SnCuAu4Mg2 (space group R-3m, #166), Mg_Sn^0 center, 32-atom supercell, referenced to the pure elements / AM05 (remark: doubtful: it includes the strain energy of another functional's geometry) / E_form -0.84 eV
δ′-Ti2N (space group I41/amd) / MS2 / density of states N(E) averaged over approximately E_F ± 0.4 eV 0.469 states/eV per atom
Co3FeMn6Ge6 (space group P312, #149) / r²SCAN (remark: doubtful: it includes the strain energy of another functional's geometry) / energy of mixing ΔE_mix (reference states: Mn3Fe2Ge3 and Mn3Co2Ge3, both in space group P63/mcm) 4.824 meV per atom
MgLiCl2Br (space group P2_1/m, #11), (001) facet, 9.0 Å slab / SG4 / computed lowest direct band-gap energy E_dir 4.795 eV
ZnCd5S2Te4 (space group P1, #1), O_i^0 center, 24-atom supercell, referenced to the pure elements / r2SCAN+D4 / E_form -0.60 eV
BaMgPF (space group P4/nmm) / r2SCAN+D4+SOC / computed E_g 2.10 eV
CuPt3Ba2Ge4 (space group C222, #21) / r2SCAN+rVV10 / density of states N(E) averaged over approximately E_F ± 0.4 eV 0.474 states/eV per atom
Nb11Hf (space group Cmmm, #65), (010) facet, 20.9 Å slab / HSE12s / WF 4.67 eV
BaSrCdPBi (space group Cmc2_1, #36), (010) facet, 17.0 Å slab / GGA-PBEsol / γ_surf 0.84 J/m^2
Hf2TaAu (space group P4/mmm), (110) surface, 4.7 Å film / PET-MAD-S 1.6 (machine-learned potential) / γ_surf 1.93 J/m^2
In5CoEr (space group P4/mmm, #123) / r²SCAN / spin polarization near the Fermi level -46.81 % / maximum spin magnetic moment on a single atom 2.723 μ_B
WV4Ti (space group F-43m, #216) / MGGAC / density of states N(E) averaged over approximately E_F ± 0.4 eV 1.441 states/eV per atom
Ca5Ge3H (space group I4/mcm, #140), H_i^0 center, periodic cell with 36 atoms / r²SCAN / maximum host-atom displacement Δr_max 0.167 Å
Pd2Co5Fe7 (space group P4/mmm, #123), Zn_Fe center (site 3 of 4), Zn doping level: 14.3% / r2SCAN-L / density of states N(E) averaged over approximately E_F ± 0.4 eV 0.627 states/eV per atom / spin polarization near the Fermi level -57.93 % / total spin moment m_s of the cell 25.76 μ_B / maximum spin magnetic moment on a single atom 2.935 μ_B
fluorite-type Sn2Pt (space group Fm-3m, #225), Pd_Sn center, 1 of 16 replaced / WC / density of states N(E) averaged over approximately E_F ± 0.4 eV 0.383 states/eV per atom
Sr7H12Cl2 (space group P-6, #174), Na_Sr center (3-fold site), 1 of 14 replaced / r²SCAN / substitutional energy 3.85 eV
NiScMg (space group Cmcm, #63), (001) facet, 7.5 Å slab / r²SCAN / computed E_g 0.00 eV
Ta6NbWC4N4 (space group Fmm2) / GGA-PBEsol / density of states N(E) averaged over approximately E_F ± 0.4 eV 0.440 states/eV per atom / energy of mixing ΔE_mix (reference states: Ta3NbC2N2 and Ta3WC2N2, both in space group Pmm2) -2.402 meV per atom
Ba2GeSe4 (space group P2_1/m, #11), Te_Se center (site 2 of 3), 1 of 16 replaced / r²SCAN / lattice parameter a 7.137 Å / b-axis lattice constant 7.154 Å / cell length c 9.241 Å / average distance from the dopant site to its nearest neighbor 2.574 Å / relative variation of the volume per atom 1.319 %
InCu2Rh (space group I-4m2, #119) / MACE-MPA-0 (machine-learned potential) / Hill shear modulus 40.56 GPa / modulus of elasticity (Hill average) 110.0 GPa / single-crystal elastic constant C11 154.8 GPa / single-crystal elastic constant C12 112.1 GPa / single-crystal elastic constant C13 113.6 GPa / single-crystal elastic constant C33 151.4 GPa
AlMnAg2S4 (space group C2, #5) / r²SCAN / lattice parameter a 7.975 Å / b-axis lattice constant 10.79 Å / cell length c 5.639 Å / D_calc 4.117 g/cm3 / average nearest-neighbour interatomic distance 2.334 Å / avg. distance from Mn to its 4 NNs 2.349 Å
Rb2Sb2SSe3 (space group P1), Bi substituting for Se (site 2 of 3), 1 in 12 / mBEEF (remark: doubtful: it includes the strain energy of another functional's geometry) / substitutional energy 2.30 eV
ScSrP (space group P4/nmm, #129), (100) facet, 22.9 Å slab / r2SCAN+SOC / WF 3.15 eV
K2LaO6I (space group Fm-3m), neutral I interstitial, 40-atom cell, from the pure elements / LDA (remark: doubtful: it includes the strain energy of another functional's geometry) / E_form 4.28 eV